Calculated properties

[transition-state theory on r2SCAN+rVV10] Si(100)-(2×1), with one F on each dimer atom, etch step F2(g) → F (on a further Si) + F (on the site's neighbour Si and the site's own Sn), with the surface's Si-Sn (the named bond) parted (the first reaction of F2 near the Sn-Si back bond of (*Si)2SnF2; once the site has reacted with 1 F2; Sn in place of the reacting Si atom), 1.18 nm² cell (remark: this method missed its lab check on barriers; another bond may react more easily; the saddle may be that of another motion): log₁₀ of the barrier-crossing rate (s⁻¹ per free site) from the gas phase at 250 °C and 1 Torr = 4.7, log₁₀ of the barrier-crossing rate (s⁻¹ per free site) from the gas phase at 600 °C and 1 Torr = 4.4